First-principles data

1. lone antimony atom on a free-standing one-layer GaS membrane with one missing S atom in the top face, relaxed adsorption geometry, approach from above: r2SCAN+rVV10 QB(Sb) -0.11 e, Hirshfeld atomic spin moment, Sb 0.46 μ_B, total spin moment M_tot 1 μ_B, closest Sb–Ga distance 2.64 angstrom
2. one Sb atom on suspended single-layer 1T-ZrS2 with a closest-spaced pair of V_S, one per face, in its adsorbed configuration: r2SCAN+rVV10 QB(Sb) -0.99 e, closest Sb–Zr distance 2.84 angstrom